Simulation summary

As4 Ge1 Hg2 Si1 (space group I-4, No. 82), holes
functional: r2SCAN with spin–orbit coupling
remark: The undoped crystal's own electrons and holes change the coefficient by 10 μV/K or more up to 10¹⁹ per cm³ at 300 K, up to 10¹⁹ at 600 K and up to 10²⁰ at 900 K, and the second set's often at heavier doping and lower temperature too. Those values, of which some even have their sign reversed, hang on the gap, and on giving electrons and holes the same relaxation time. r2SCAN usually makes a gap too narrow
S (900 K, doping 1e+18 cm⁻³): -39 μV K⁻¹
S (900 K, doping 1e+19 cm⁻³): 36 μV K⁻¹
S (900 K, doping 1e+20 cm⁻³): 207 μV K⁻¹
S (900 K, doping 1e+21 cm⁻³): 107 μV K⁻¹

CuGaSiSe4 (space group I-4)
functional: r²SCAN
ε_∞: 7.46
ε_ionic: 2.29
refraction index: 2.73
birefringence: 0.028
reflectance R (hν < E_g): 0.215
electronic polarisability: 26.6 Å³ per formula unit